Simulation summary

Crystal	Symmetry	Case	Theory	⁹¹Zr quadrupole coupling constant C_Q [MHz]	net spin within the atom's Voronoi cell [electrons]
monoclinic ZrO2	P21/c	Ge on Zr's site next to interstitial O, charge +1, spin 1/2, about C1 symmetry, nucleus: Zr with 8 O at 2.05 to 2.84 Å, 2.84 Å from the atom with the most spin	r2SCAN on HSE06 geometries	-60.4	-0.004